Simulation summary

binary-encounter-Bethe (BEB) theory on G0W0 levels//ωB97X-D3(BJ) predicts that gaseous AcOMe (name: methyl acetate) (remark: not checked against measurements) has a total ionization cross section at an incident electron energy of 12 eV of 0.116 Å², a total ionization cross section at an incident electron energy of 15 eV of 0.725 Å², a total ionization cross section at an incident electron energy of 20 eV of 2.80 Å², a total ionization cross section at an incident electron energy of 30 eV of 6.33 Å², a total ionization cross section at an incident electron energy of 50 eV of 9.64 Å² and a total ionization cross section at an incident electron energy of 70 eV of 10.6 Å².
binary-encounter-Bethe (BEB) theory on G0W0 levels//ωB97X-D3(BJ) predicts that gaseous MgFCl (name: chlorofluoromagnesium) (remark: not checked against measurements) has a total ionization cross section at an incident electron energy of 12 eV of 0.0155 Å², a total ionization cross section at an incident electron energy of 15 eV of 0.894 Å², a total ionization cross section at an incident electron energy of 20 eV of 2.63 Å², a total ionization cross section at an incident electron energy of 30 eV of 4.85 Å², a total ionization cross section at an incident electron energy of 50 eV of 6.62 Å² and a total ionization cross section at an incident electron energy of 70 eV of 6.98 Å².
binary-encounter-Bethe (BEB) theory on G0W0 levels//ωB97X-D3(BJ) predicts that gaseous PtOF2 (name: difluorooxoplatinum) (remark: not checked against measurements) has a total ionization cross section at an incident electron energy of 12 eV of 0.0203 Å², a total ionization cross section at an incident electron energy of 15 eV of 0.491 Å², a total ionization cross section at an incident electron energy of 20 eV of 2.17 Å², a total ionization cross section at an incident electron energy of 30 eV of 5.03 Å², a total ionization cross section at an incident electron energy of 50 eV of 7.85 Å² and a total ionization cross section at an incident electron energy of 70 eV of 8.90 Å².
binary-encounter-Bethe (BEB) theory on Hartree-Fock orbitals with an ωB97M-V threshold predicts that gaseous CrO2Et2 (name: diethyldioxochromium) (remark: not checked against measurements; its ionization threshold is unsure) has a total ionization cross section at an incident electron energy of 12 eV of 0.196 Å², a total ionization cross section at an incident electron energy of 15 eV of 1.04 Å², a total ionization cross section at an incident electron energy of 20 eV of 4.20 Å², a total ionization cross section at an incident electron energy of 30 eV of 9.38 Å², a total ionization cross section at an incident electron energy of 50 eV of 14.3 Å² and a total ionization cross section at an incident electron energy of 70 eV of 15.7 Å².
binary-encounter-Bethe (BEB) theory on G0W0 levels//ωB97X-D3(BJ) gives gaseous SnH3(OSiMe3) (name: trihydrido(trimethylsiloxo)tin) (remark: not checked against measurements) a total ionization cross section at an incident electron energy of 12 eV of 0.454 Å², a total ionization cross section at an incident electron energy of 15 eV of 2.58 Å², a total ionization cross section at an incident electron energy of 20 eV of 7.42 Å², a total ionization cross section at an incident electron energy of 30 eV of 14.0 Å², a total ionization cross section at an incident electron energy of 50 eV of 18.9 Å² and a total ionization cross section at an incident electron energy of 70 eV of 19.7 Å².
binary-encounter-Bethe (BEB) theory on Hartree-Fock orbitals with an ωB97M-V threshold predicts that gaseous Y(OAc)3 (name: tris(acetato)yttrium) (remark: not checked against measurements) has a total ionization cross section at an incident electron energy of 12 eV of 0.277 Å², a total ionization cross section at an incident electron energy of 15 eV of 1.53 Å², a total ionization cross section at an incident electron energy of 20 eV of 5.57 Å², a total ionization cross section at an incident electron energy of 30 eV of 13.1 Å², a total ionization cross section at an incident electron energy of 50 eV of 20.5 Å² and a total ionization cross section at an incident electron energy of 70 eV of 23.1 Å².
binary-encounter-Bethe (BEB) theory on G0W0 levels//ωB97X-D3(BJ) predicts that gaseous IrCl3Br (name: bromotrichloroiridium) (remark: not checked against measurements; a ground state's spin is unsure) has a total ionization cross section at an incident electron energy of 12 eV of 0.606 Å², a total ionization cross section at an incident electron energy of 15 eV of 3.33 Å², a total ionization cross section at an incident electron energy of 20 eV of 8.36 Å², a total ionization cross section at an incident electron energy of 30 eV of 14.7 Å², a total ionization cross section at an incident electron energy of 50 eV of 19.5 Å² and a total ionization cross section at an incident electron energy of 70 eV of 20.2 Å².
binary-encounter-Bethe (BEB) theory on G0W0 levels//ωB97X-D3(BJ) predicts that gaseous CF3CHF (name: 1,2,2,2-tetrafluoroethyl radical) (remark: not checked against measurements) has a total ionization cross section at an incident electron energy of 12 eV of 0.0661 Å², a total ionization cross section at an incident electron energy of 15 eV of 0.209 Å², a total ionization cross section at an incident electron energy of 20 eV of 1.05 Å², a total ionization cross section at an incident electron energy of 30 eV of 3.46 Å², a total ionization cross section at an incident electron energy of 50 eV of 6.28 Å² and a total ionization cross section at an incident electron energy of 70 eV of 7.51 Å².